Within r2SCAN, Mn3RhPd2 (space group C2/m) is found to have a formation energy per atom of -0.5 eV per atom.
AuCu6Pt (space group Fm-3m) (spin-orbit: if heavy) was studied in the bands' velocities (r²SCAN, with PBEsol's spin-orbit correction), where its plasma energy ħω_p (r2SCAN) equals 6.04 eV.